BiSbSe2Te [R-3m] by PBE+D3(BJ) → ΔEf -0.25 eV per atom
MgCd2ZnS4 [P3m1] by MACE-MPA-0 (machine-learned potential) → shear modulus (VRH average) 17.84 GPa, E_Hill 48.26 GPa, single-crystal elastic constant C11 78.64 GPa, single-crystal elastic constant C12 44.88 GPa, single-crystal elastic constant C13 36.71 GPa, single-crystal elastic constant C33 98.12 GPa
OsCoSb4 [P2/m] by LDA → calculated E_gap 0.00 eV
B2O3 [R-3c], 2D form, thickness 1 layer by HSE06@PBE → calculated minimum direct energy gap 7.983 eV